{"compound": "Pca2₁ HfO2 with 6.25% Bi on cation sites, compensated by vacancies on 1.56% of O sites", "system": "stress-free, one quasi-random Hf30Bi2O63 cell, single domain, axis 1 the long one and 3 along the polarization as counted from fluorite", "method": "r²SCAN+rVV10", "remark": "not checked against measurements", "piezoelectric modulus d33 [pm/V]": -1.8, "piezoelectric modulus d31 [pm/V]": -3.3, "piezoelectric modulus d32 [pm/V]": -2.1, "piezoelectric modulus d15 [pm/V]": -3.4, "piezoelectric modulus d24 [pm/V]": 6.3, "clamped-film piezoelectric coefficient d33,f along c [pm/V]": -3.53}
{"compound": "Pca21-phase HfO2 with silicon on 6.25% of its cation sites and charge-uncompensated vacancies on 1.56% of its O sites", "system": "stress-free, one quasi-random Hf30Si2O63 cell, single domain, axis 1 the long one and 3 along the polarization as counted from fluorite", "method": "LDA", "remark": "not checked against measurements", "piezoelectric modulus d33 [pm/V]": -3.2, "piezoelectric modulus d31 [pm/V]": -2.5, "piezoelectric modulus d32 [pm/V]": -0.9, "piezoelectric modulus d15 [pm/V]": -3.7, "piezoelectric modulus d24 [pm/V]": 10.0, "clamped-film piezoelectric coefficient d33,f along c [pm/V]": -4.39}
{"compound": "Pca2₁ Hf0.5Zr0.5O2 with 18.8% Cr on cation sites, compensated by vacancies on 4.69% of O sites", "system": "stress-free, one quasi-random Hf13Zr13Cr6O61 cell, single domain, axis 1 the long one and 3 along the polarization as counted from fluorite", "method": "LDA", "remark": "not checked against measurements; uncertain, as one strain is very soft", "piezoelectric modulus d33 [pm/V]": -5.5, "piezoelectric modulus d31 [pm/V]": 1.1, "piezoelectric modulus d32 [pm/V]": -1.7, "piezoelectric modulus d15 [pm/V]": -2.8, "piezoelectric modulus d24 [pm/V]": 6.6}
{"compound": "wurtzite GaN with Nd on 8.33% of the cation sites", "system": "stress-free, one quasi-random Ga44Nd4N48 cell, single domain", "method": "r²SCAN+rVV10", "remark": "this method missed its lab check", "piezoelectric modulus d33 [pm/V]": 4.2, "piezoelectric modulus d31 [pm/V]": -2.1, "piezoelectric modulus d15 [pm/V]": -4.1, "clamped-film piezoelectric coefficient d33,f along c [pm/V]": 2.85}
{"compound": "beryllium-doped wurtzite Zn0.67Mg0.33O (16.7% of cation sites)", "system": "stress-free, one quasi-random Zn24Mg16Be8O48 cell, single domain", "method": "GGA-PBEsol", "remark": "the same calculation in r2SCAN+rVV10 missed its lab check", "piezoelectric modulus d33 [pm/V]": 13.0, "piezoelectric modulus d31 [pm/V]": -6.0, "piezoelectric modulus d15 [pm/V]": -8.9, "clamped-film piezoelectric coefficient d33,f along c [pm/V]": 6.79}
{"compound": "vacancy-compensated Be-doped wurtzite GaN (Be on 6.25% of cation sites, vacancies on 2.08% of N sites)", "system": "stress-free, one quasi-random Ga45Be3N47 cell, single domain", "method": "r²SCAN+rVV10", "remark": "this method missed its lab check", "piezoelectric modulus d33 [pm/V]": 2.8, "piezoelectric modulus d31 [pm/V]": -1.4, "piezoelectric modulus d15 [pm/V]": -3.1, "clamped-film piezoelectric coefficient d33,f along c [pm/V]": 2.07}
{"compound": "Pca2₁ Hf0.5Zr0.5O2 with Ge on 6.25% and Ti on 6.25% of the cation sites", "system": "stress-free, one quasi-random Hf14Zr14Ge2Ti2O64 cell, single domain, axis 1 the long one and 3 along the polarization as counted from fluorite", "method": "GGA-PBEsol", "remark": "not checked against measurements; uncertain, as one strain is very soft; functionals disagree widely", "piezoelectric modulus d33 [pm/V]": -2.7}
{"compound": "polar orthorhombic (Pca2_1) HfO2, La on 6.25% of cation sites, Al on 6.25% of cation sites, compensating O vacancies on 3.12% of O sites", "system": "stress-free, one quasi-random Hf28La2Al2O62 cell, single domain, axis 1 the long one and 3 along the polarization as counted from fluorite", "method": "HSE", "remark": "not checked against measurements; the polar phase is strongly distorted", "piezoelectric modulus d33 [pm/V]": -2.7, "piezoelectric modulus d31 [pm/V]": -6.1, "piezoelectric modulus d32 [pm/V]": -2.3, "piezoelectric modulus d15 [pm/V]": -5.6, "piezoelectric modulus d24 [pm/V]": 9.8, "clamped-film piezoelectric coefficient d33,f along c [pm/V]": -4.50}
{"compound": "polar orthorhombic (Pca21) ZrO2 with Sm on 6.25% of the cation sites and compensating vacancies on 1.56% of the O sites", "system": "stress-free, one quasi-random Zr30Sm2O63 cell, single domain, axis 1 the long one and 3 along the polarization as counted from fluorite", "method": "GGA-PBEsol", "remark": "not checked against measurements", "piezoelectric modulus d33 [pm/V]": -2.9, "piezoelectric modulus d31 [pm/V]": -1.4, "piezoelectric modulus d32 [pm/V]": -3.4, "piezoelectric modulus d15 [pm/V]": -2.9, "piezoelectric modulus d24 [pm/V]": 9.9, "clamped-film piezoelectric coefficient d33,f along c [pm/V]": -4.49}
{"compound": "gadolinium-doped wurtzite Al0.83Sc0.17N (4.17% of cation sites)", "system": "stress-free, one quasi-random Al38Sc8Gd2N48 cell, single domain", "method": "r²SCAN+rVV10", "remark": "this method missed its lab check", "piezoelectric modulus d33 [pm/V]": 10.7, "piezoelectric modulus d31 [pm/V]": -4.2, "piezoelectric modulus d15 [pm/V]": -3.3, "clamped-film piezoelectric coefficient d33,f along c [pm/V]": 6.90}
{"compound": "B-Y co-doped wurtzite AlN with 16.7% B and 16.7% Y on the cation sites", "system": "stress-free, one quasi-random Al32B8Y8N48 cell, single domain", "method": "LDA", "remark": "the same calculation in r2SCAN+rVV10 missed its lab check", "piezoelectric modulus d33 [pm/V]": 11.3, "piezoelectric modulus d31 [pm/V]": -5.1, "piezoelectric modulus d15 [pm/V]": -4.2, "clamped-film piezoelectric coefficient d33,f along c [pm/V]": 7.17}
{"compound": "wurtzite AlN with Ga on 12.5% of the cation sites and Y on 12.5% of the cation sites", "system": "stress-free, one quasi-random Al36Ga6Y6N48 cell, single domain", "method": "HSE", "remark": "the same calculation in r2SCAN+rVV10 missed its lab check", "piezoelectric modulus d33 [pm/V]": 8.3, "piezoelectric modulus d31 [pm/V]": -3.5, "piezoelectric modulus d15 [pm/V]": -3.9, "clamped-film piezoelectric coefficient d33,f along c [pm/V]": 5.54}
{"compound": "Pca2₁ ZrO2 with Ca on 3.12% and Mo on 3.12% of the cation sites", "system": "stress-free, one quasi-random Zr30CaMoO64 cell, single domain, axis 1 the long one and 3 along the polarization as counted from fluorite", "method": "LDA", "remark": "not checked against measurements", "piezoelectric modulus d33 [pm/V]": -3.6, "piezoelectric modulus d31 [pm/V]": -1.8, "piezoelectric modulus d32 [pm/V]": -2.8, "piezoelectric modulus d15 [pm/V]": -2.2, "piezoelectric modulus d24 [pm/V]": 9.8, "clamped-film piezoelectric coefficient d33,f along c [pm/V]": -5.15}
{"compound": "vacancy-compensated Li-doped wurtzite Zn0.67Mg0.33O (Li on 8.33% of cation sites, vacancies on 4.17% of O sites)", "system": "stress-free, one quasi-random Zn28Mg16Li4O46 cell, single domain", "method": "r²SCAN", "remark": "the same calculation in r2SCAN+rVV10 missed its lab check", "piezoelectric modulus d33 [pm/V]": 16.3, "piezoelectric modulus d31 [pm/V]": -7.1, "piezoelectric modulus d15 [pm/V]": -10.6, "clamped-film piezoelectric coefficient d33,f along c [pm/V]": 8.53}
{"compound": "polar orthorhombic (Pca21) HfO2 with Gd on 6.25% of the cation sites and compensating vacancies on 1.56% of the O sites", "system": "stress-free, one quasi-random Hf30Gd2O63 cell, single domain, axis 1 the long one and 3 along the polarization as counted from fluorite", "method": "LDA", "remark": "not checked against measurements", "piezoelectric modulus d33 [pm/V]": -2.8, "piezoelectric modulus d31 [pm/V]": -0.9, "piezoelectric modulus d32 [pm/V]": -2.1, "piezoelectric modulus d15 [pm/V]": -1.3, "piezoelectric modulus d24 [pm/V]": 7.6, "clamped-film piezoelectric coefficient d33,f along c [pm/V]": -3.86}
{"compound": "polar orthorhombic (Pca21) Hf0.5Zr0.5O2 with Gd on 12.5% of the cation sites and compensating vacancies on 3.12% of the O sites", "system": "stress-free, one quasi-random Hf14Zr14Gd4O62 cell, single domain, axis 1 the long one and 3 along the polarization as counted from fluorite", "method": "LDA", "remark": "not checked against measurements", "piezoelectric modulus d33 [pm/V]": -2.2, "piezoelectric modulus d31 [pm/V]": 3.3, "piezoelectric modulus d32 [pm/V]": -3.4, "piezoelectric modulus d15 [pm/V]": 4.5, "piezoelectric modulus d24 [pm/V]": 13.4, "clamped-film piezoelectric coefficient d33,f along c [pm/V]": -2.30}
{"compound": "Pca2₁ HfO2 with 18.8% Y on cation sites, compensated by vacancies on 4.69% of O sites", "system": "stress-free, one quasi-random Hf26Y6O61 cell, single domain, axis 1 the long one and 3 along the polarization as counted from fluorite", "method": "r²SCAN", "remark": "not checked against measurements; the polar phase is strongly distorted", "piezoelectric modulus d33 [pm/V]": -0.4, "piezoelectric modulus d31 [pm/V]": 0.8, "piezoelectric modulus d32 [pm/V]": -0.6, "piezoelectric modulus d15 [pm/V]": 3.7, "piezoelectric modulus d24 [pm/V]": 8.8, "clamped-film piezoelectric coefficient d33,f along c [pm/V]": -0.29}
{"compound": "erbium-doped wurtzite AlN (50% of cation sites)", "system": "stress-free, one quasi-random Al24Er24N48 cell, single domain", "method": "r²SCAN+rVV10", "remark": "this method missed its lab check", "piezoelectric modulus d33 [pm/V]": 34.2, "piezoelectric modulus d31 [pm/V]": -13.9, "piezoelectric modulus d15 [pm/V]": -3.0, "clamped-film piezoelectric coefficient d33,f along c [pm/V]": 15.07}
{"compound": "Pca2₁ HfO2 with 3.12% Ca on cation sites, compensated by vacancies on 1.56% of O sites", "system": "stress-free, one quasi-random Hf31CaO63 cell, single domain, axis 1 the long one and 3 along the polarization as counted from fluorite", "method": "r²SCAN", "remark": "not checked against measurements", "piezoelectric modulus d33 [pm/V]": -1.4, "piezoelectric modulus d31 [pm/V]": -3.2, "piezoelectric modulus d32 [pm/V]": -2.0, "piezoelectric modulus d15 [pm/V]": -3.1, "piezoelectric modulus d24 [pm/V]": 6.2, "clamped-film piezoelectric coefficient d33,f along c [pm/V]": -2.94}
{"compound": "polar orthorhombic (Pca21) Hf0.5Zr0.5O2 with Sc on 3.12% of the cation sites and P on 3.12% of the cation sites", "system": "stress-free, one quasi-random Hf15Zr15ScPO64 cell, single domain, axis 1 the long one and 3 along the polarization as counted from fluorite", "method": "GGA-PBEsol", "remark": "not checked against measurements", "piezoelectric modulus d33 [pm/V]": -1.6, "piezoelectric modulus d31 [pm/V]": -3.4, "piezoelectric modulus d32 [pm/V]": -2.6, "piezoelectric modulus d15 [pm/V]": -2.7, "piezoelectric modulus d24 [pm/V]": 8.7, "clamped-film piezoelectric coefficient d33,f along c [pm/V]": -3.62}
{"compound": "Pca2₁ ZrO2 with 6.25% Y on cation sites, compensated by vacancies on 1.56% of O sites", "system": "stress-free, one quasi-random Zr30Y2O63 cell, single domain, axis 1 the long one and 3 along the polarization as counted from fluorite", "method": "r²SCAN", "remark": "not checked against measurements", "piezoelectric modulus d33 [pm/V]": -1.7, "piezoelectric modulus d31 [pm/V]": -2.7, "piezoelectric modulus d32 [pm/V]": -3.2, "piezoelectric modulus d15 [pm/V]": -3.2, "piezoelectric modulus d24 [pm/V]": 8.9, "clamped-film piezoelectric coefficient d33,f along c [pm/V]": -3.52}
{"compound": "Ca-Zr co-doped wurtzite Al0.75Sc0.25N with 2.08% Ca and 2.08% Zr on the cation sites", "system": "stress-free, one quasi-random Al34Sc12ZrCaN48 cell, single domain", "method": "LDA", "remark": "the same calculation in r2SCAN+rVV10 missed its lab check", "piezoelectric modulus d33 [pm/V]": 20.4, "piezoelectric modulus d31 [pm/V]": -7.6, "piezoelectric modulus d15 [pm/V]": -3.3, "clamped-film piezoelectric coefficient d33,f along c [pm/V]": 11.11}
{"compound": "wurtzite Al0.75Sc0.25N with 4.17% Ca on the cation sublattice and 4.17% O on the anion sublattice", "system": "stress-free, one quasi-random Al34Sc12Ca2N46O2 cell, single domain", "method": "r²SCAN+rVV10", "remark": "this method missed its lab check", "piezoelectric modulus d33 [pm/V]": 15.8, "piezoelectric modulus d31 [pm/V]": -5.9, "piezoelectric modulus d15 [pm/V]": -3.0, "clamped-film piezoelectric coefficient d33,f along c [pm/V]": 9.47}
{"compound": "Be-Sn co-doped wurtzite GaN with 4.17% Be and 4.17% Sn on the cation sites", "system": "stress-free, one quasi-random Ga44Be2Sn2N48 cell, single domain", "method": "HSE", "remark": "the same calculation in r2SCAN+rVV10 missed its lab check", "piezoelectric modulus d33 [pm/V]": 2.6, "piezoelectric modulus d31 [pm/V]": -1.4, "piezoelectric modulus d15 [pm/V]": -2.9, "clamped-film piezoelectric coefficient d33,f along c [pm/V]": 1.97}